[rev-vdW-DF2] thiophene adsorbed on bare Ru(0001), coverage 0.99 per nm², intact (remark: the same calculation in r2SCAN+rVV10 missed its lab check; at best metastable, as a reacted form is lower in r2SCAN+rVV10): adsorption energy, negative when adsorption is favourable = -2.68 eV
[HSE06-D3//r2SCAN+rVV10] Hf(NMe2)4 adsorbed on bare In0.5Ga0.5As(110), coverage 0.51 per nm², intact (remark: the same calculation in r2SCAN+rVV10 missed its lab check; the alloy is an ordered stand-in): adsorption energy, negative when adsorption is favourable = -2.24 eV
[HSE06-D3//r2SCAN+rVV10] acetylacetone (enol) adsorbed on amorphous SiO2 with 4.1 OH per nm², coverage 0.69 per nm², intact (remark: the same calculation in r2SCAN+rVV10 missed its lab check; one small patch, and a learned potential made the glass; the surface is metastable, as it has a lower form): adsorption energy, negative when adsorption is favourable = -1.19 eV
[r2SCAN+rVV10] atomically adsorbed oxygen on bare β-Mo2N(001), coverage 0.69 per nm² (remark: this method missed its lab check; the surface is metastable, as it has a lower form): adsorption energy, negative when adsorption is favourable = -6.14 eV, E_ads (vs. ½ O2) = -3.30 eV
[ωB97M-V//r2SCAN+rVV10] acetylacetone (enol) adsorbed on amorphous Si3N4 with 4.3 NH2 and 4.3 NH per nm², coverage 0.86 per nm², intact (remark: not checked against measurements; one small patch, and a learned potential made the glass; the surface is metastable, as it has a lower form): adsorption energy, negative when adsorption is favourable = -0.75 eV
[rev-vdW-DF2] AlMe3 adsorbed on the bare copper (100) surface, coverage 0.99 per nm², intact (remark: the same calculation in r2SCAN+rVV10 missed its lab check; counts from the monomer, though the vapour can be largely dimers): adsorption energy, negative when adsorption is favourable = -0.99 eV
[rev-vdW-DF2] HI adsorbed on the O-precovered Al-terminated θ-CuAl2(001) surface (13.7 O atoms/nm²), 1.46 nm² cell (remark: this method missed its lab check on clean surfaces; the surface itself rearranges; the layer rearranges into a lower form than its reference; an adsorbed state may be short-lived; the layer has a lower arrangement that the search missed; may include a further rebuilding of the surface): surface binding energy of the adsorbate, Eb (negative if bound) = 0.07 eV
[RPBE-D3//r2SCAN+rVV10] CHF3/fluorinated rutile-TiO2(110) (F_t 5.2 nm⁻², F_br 5.2 nm⁻²), coverage 0.87 per nm², intact (remark: not checked against measurements; depends on the slab's thickness; the surface is metastable, as it has a lower form): adsorption energy, negative when adsorption is favourable = -0.15 eV
[ωB97M-V//r2SCAN+rVV10] SF4 on a Si(100)-(2×1) slab whose dimers each hold one OH and one H, with all OH on the same side of the row, coverage 0.85 per nm², intact (remark: not checked against measurements; at best metastable, as a reacted form is lower in r2SCAN+rVV10): adsorption energy, negative when adsorption is favourable = -0.47 eV
[RPA+rSE@PBEsol//r2SCAN+rVV10] HfCl4 on fluorinated m-ZrO2(-111), surface F density 18.0 × 10¹⁴ cm⁻², coverage 0.75 per nm², intact (remark: not checked against measurements; the surface is metastable, as it has a lower form; a bond of the surface opens): adsorption energy, negative when adsorption is favourable = -0.94 eV
[ωB97M-V//r2SCAN+rVV10] CH3 on clean α-Al2O3(0001), coverage 0.73 per nm², intact (remark: not checked against measurements): adsorption energy, negative when adsorption is favourable = -0.57 eV
[r2SCAN+rVV10//rev-vdW-DF2] Ir(MeCp)(chd) adsorbed on Ir(111), chd: 1,3-cyclohexadiene (remark: the same calculation in rev-vdW-DF2 missed its lab check): surface binding energy of the adsorbate, Eb (negative if bound) = -1.57 eV, energy of formation from Ir(s), CH4(g) and H2(g) = 13.63 eV
[rev-vdW-DF2] iPrOH adsorbed on TiN(111), with a full layer of O in the places of the next N, coverage 1.08 per nm², intact (remark: not checked against measurements; an idealized termination; a bond of the surface opens): adsorption energy, negative when adsorption is favourable = -0.54 eV
[HSE06-D3//r2SCAN+rVV10] SiH2(NEt2)2 adsorbed on bare Ge(100), with buckled dimers (p(2×2)), coverage 0.39 per nm², intact (remark: the same calculation in r2SCAN+rVV10 missed its lab check): adsorption energy, negative when adsorption is favourable = -1.69 eV
[r2SCAN+rVV10//rev-vdW-DF2] CH3NCCH2 adsorbed on Al-terminated RuAl(100) (remark: the same calculation in rev-vdW-DF2 missed its lab check): surface binding energy of the adsorbate, Eb (negative if bound) = -2.48 eV, formation energy E_f with respect to gaseous CH4, NH3 and H2 = 3.21 eV
[rev-vdW-DF2//r2SCAN+rVV10] hexafluorobutadiene adsorbed on a free monolayer of h-BN, coverage 0.74 per nm², intact (remark: not checked against measurements): adsorption energy, negative when adsorption is favourable = -0.38 eV
[r2SCAN+rVV10//rev-vdW-DF2] cyclo-CH2CH2CH2CH2CH2/Al3Sc(111) (Al/Sc termination) (remark: the same calculation in rev-vdW-DF2 missed its lab check): surface binding energy of the adsorbate, Eb (negative if bound) = -0.49 eV, energy of formation from CH4(g) and H2(g) = 3.44 eV
[ωB97M-V//r2SCAN+rVV10] SiH2(NEt2)2 adsorbed on hydroxylated monoclinic HfO2(-111), with 2.3 terminal OH and 2.3 bridging OH per nm², coverage 0.57 per nm², intact (remark: not checked against measurements): adsorption energy, negative when adsorption is favourable = -1.57 eV
[rev-vdW-DF2] surface-bound Rh(C2H4)2(acac) on Rh(211), acac: acetylacetonate (remark: this method missed its lab check): surface binding energy of the adsorbate, Eb (negative if bound) = -2.76 eV, E_form using solid Rh and CH4, H2O and H2 gases as references = 7.33 eV
[r2SCAN+rVV10//rev-vdW-DF2] WCl6 adsorbed on Si-terminated tetragonal WSi2(112) (remark: the same calculation in rev-vdW-DF2 missed its lab check; some starts fell apart, so it may be short-lived): surface binding energy of the adsorbate, Eb (negative if bound) = -2.83 eV, energy of formation from W(s), HCl(g) and H2(g) = -3.98 eV
[r2SCAN+rVV10] AlHMe2 adsorbed on bare NiAl(110), coverage 1.08 per nm², intact (remark: this method missed its lab check; partly dissociated, with a bond stretched by over 18%; counts from the monomer, though the vapour can be largely dimers): adsorption energy, negative when adsorption is favourable = -2.07 eV
[rev-vdW-DF2] MoCp(CO)2(NO) adsorbed on Mo(110) precovered with 11.4 H per nm², 1.75 nm² cell (remark: this method missed its lab check on clean surfaces; an adsorbed state may be short-lived): surface binding energy of the adsorbate, Eb (negative if bound) = -5.33 eV
[r2SCAN+rVV10//rev-vdW-DF2] atomic F adsorbed on Si-terminated IrSi(011) (axes b < a < c) precovered with 5.7 F per nm², 1.57 nm² cell (remark: the same calculation in rev-vdW-DF2 missed its lab check on clean surfaces; the surface itself rearranges; an adsorbed state may be short-lived): surface binding energy of the adsorbate, Eb (negative if bound) = -4.10 eV, adsorption energy penalty vs. the clean surface (positive = weaker binding) = 1.39 eV
[ωB97M-V//r2SCAN+rVV10] TiCl4 adsorbed on bare rutile SnO2(110), coverage 0.78 per nm², intact (remark: not checked against measurements; partly dissociated, with a bond stretched by over 18%; depends on the slab's thickness; at best metastable, as a reacted form is lower in r2SCAN+rVV10): adsorption energy, negative when adsorption is favourable = -2.23 eV